Simulation summary

| crystal | system | functional | remark | core-level C 1s binding energy (from the vacuum level of the adsorbate-free surface, calibrated to one measured line) [eV] |
|---|---|---|---|---|
| a-SiO2 functionalized with OH at 4.1 groups/nm² | C atom (in C2H4; bonded to 2 H and C, and to O of the surface) of reacted C2H4 (inserted into a surface Si-O bond), areal coverage of 0.69 per square nanometer | HSE06 ΔSCF on r²SCAN+rVV10 geometries | its lab check passed, but had no case like this; one small patch, and a learned potential made the glass; the surface is metastable, as it has a lower form; other products may be lower | 292.54 |